Calculated properties

formula & symmetry & system & functional & remark & mean Fermi velocity [×10⁵ m/s] \\
\hline
Zr5CuSn3 & P63/mcm, No. 193 & at the r2SCAN equilibrium geometry & DFT (r2SCAN) & - & 2.86 \\
LaNiSb & P63/mmc, No. 194 & at the r2SCAN equilibrium geometry & r2SCAN+SOC & - & 3.98 \\
rutile-type TaO2 & - & at the r2SCAN equilibrium geometry & LAK & the lattice has imaginary phonons at 295 K in one or more functionals & 6.31 \\
Pt2Al & Pmma, No. 51 & relaxed using the r2SCAN functional, b the shortest axis and a the longest & DFT (PBEsol) & - & 3.48 \\
Y2Rh3Sn5 & Cmc21, No. 36 & r²SCAN geometry, a < c < b setting & LAK & - & 4.95 \\
antiperovskite La3AlC & - & at the r2SCAN equilibrium geometry & DFT (r2SCAN) & - & 3.29 \\
V2Al5Ge5 & Cmcm, No. 63 & r²SCAN geometry, a < c < b setting & r2SCAN+SOC & - & 4.09 \\
Ir3Ge7-type Mo3Sb7 & - & at the r2SCAN equilibrium geometry & DFT (PBEsol) & - & 2.50 \\